Within r²SCAN, Ba5In2 (space group C2/c) is found to have a magnetic moment of 0.00 Bohr magnetons per atom.

Within r²SCAN, V3GaN (space group Pm-3m) is found to have a free-carrier plasma energy without interband screening of 2.34 eV, a lowest-energy plasmon of 15.39 eV, a solar-weighted absorptance of an optically thick sample of 46 %, a VLT (10 nm film) of 22 % and an average imaginary part of the interband relative permittivity (800–2500 nm) of 34.

Within r²SCAN, Ag2Sb3S6 (space group C2/m) is found to have a Drude plasma energy ħΩ_p of 2.75 eV, a root-mean-square Fermi velocity of 3.85 ×10⁵ m/s, an electrical resistivity times electron MFP of 26.4 ×10⁻¹⁶ Ω m², a minimum plasma frequency of 2.42 eV, an ω_p,max of 3.02 eV and a ρλ product along the best axis of 21.5 ×10⁻¹⁶ Ω m².

MoSe4Br (space group P-1) was studied in r2SCAN+rVV10, where its electron effective mass m_n* (density of states) equals 1.3 m_e, its conduction-band effective DOS at 300 K equals 3.8e+19 cm⁻³, its energy separation to the next conduction band equals 0.43 eV, its hole effective mass equals 1.7 m_e, its DOS effective mass m*_DOS (holes) equals 2.2 m_e and its effective density of states for holes at T = 300 K equals 8.3e+19 cm⁻³.